Crystal & Symmetry & System & expt. & Functional & Remark & Result \\
\hline
In2SeS & R3m & I substituting for Se, 1 in 7 & - & r²SCAN+rVV10 & doubtful: it includes the strain energy of another functional's geometry & substitution energy 1.2 eV \\
α′-CoFe(110) slab & - & 10.0 Å thick film & - & PBEsol & - & DOS within ~0.2 eV of E$_{F}$ 0.662 states/eV per atom; spin polarization around the Fermi energy -50.45 %; maximum site-projected spin moment 2.877 Bohr magnetons \\
TiS & P63/mmc & (10-10) surface, 8.5 Å film & - & PBE & - & calculated E$_{g}$ 0.0 eV \\
rhombohedral elemental bismuth(11-20) slab & - & 9.2 Å thick film & - & PBE & - & average nearest-neighbor distance ⟨d$_{NN}$⟩ 3.066 angstrom; film thickness t from the outermost nuclear positions 6.697 angstrom; closest atom–atom distance 3.066 angstrom \\
cubic gallium(III) antimonide(110) slab & - & 10.8 Å thick film & ionisation energy = 4.79 eV (single crystal, (110) face, 1x1 surface) & PBEsol & - & ionization potential 4.5 eV \\
AgMg$_{3}$(0001) slab & P6$_{3}$/mmc, no. 194 & 12.2 Å thick film & - & PBE & doubtful & DOS within ~0.2 eV of E$_{F}$ 0.407 states/eV per atom \\
Ba$_{2}$TiNbS$_{6}$ & P-3m1, no. 164 & - & - & WC & - & DOS within ~0.2 eV of E$_{F}$ 0.112 states/eV per atom \\
Rh2As & Fm-3m & Sb substituting for As, 1 in 8 & - & PBEsol & - & DOS within ~0.4 eV of E$_{F}$ 0.401 states/eV per atom \\
TaNb2N3 & P-6m2 & Ru substituting for Nb, 1 in 8 & - & RPBE & doubtful: it includes the strain energy of another functional's geometry & substitution energy 3.6 eV \\
ordered CdS$_{0.5}$Se$_{0.5}$ & P3m1, no. 156 & neutral Se-on-S antisite defect (site 1 of 2), 32-atom host supercell, chemical potentials taken from the elemental phases & - & SevenNet-l3i5 (machine-learned potential) & - & formation energy 0.0 eV \\
ordered Cd$_{0.25}$Hg$_{0.75}$Te & P-43m, no. 215 & - & - & PET-OMAD-S (machine-learned potential) & - & atomic volume 35 Å³ per atom \\
Ti2SO3 & Amm2 & - & - & PBEsol & - & enthalpy of formation -2.6 eV per atom \\
CoNi3Si2 & P21/m & (010) surface, 5.5 Å film & - & LDA & - & work function Φ 5.1 eV \\
Hf$_{3}$TaSe$_{7}$Te & P3m1, no. 156 & Re on the Ta site, 1/4 substitution & - & r2SCAN & doubtful: it includes the strain energy of another functional's geometry & substitution energy 1.4 eV \\
elemental rhodium (Rh) & - & (11-20)-oriented film, ≈8 Å thick, Rh → Co substitution at the outermost Rh sites & - & PBE & doubtful & DOS within ~0.2 eV of E$_{F}$ 1.752 states/eV per atom \\
ordered Cs$_{0.5}$K$_{0.5}$TlO & P-1, no. 2 & - & - & PBEsol & - & mean clamped-ion dielectric constant 5.154; orientationally averaged refractive index in the long-wavelength limit 2.270 \\